Simulation summary

At the VASP (PBE) level, the Si(111) surface with 2/3 ML of H and 1/3 ML of Cl at a strain of +0.5% shows a grafting energy of -0.220 eV per site and an electron affinity of 4.64 eV.
At the DFT code (LDA) level, the Ge(111) surface with 2/3 ML of F and 1/3 ML of N at a strain of −2% shows a grafting energy of 0.772 eV per site, an ionisation potential of 6.36 eV and an electron affinity of 6.36 eV.